First-principles data

Within LDA, orthorhombic NbIr2 (Cmcm, orthorhombic) is found to have an average DOS within approximately ±0.2 eV of the Fermi level of 0.871 states/eV per atom.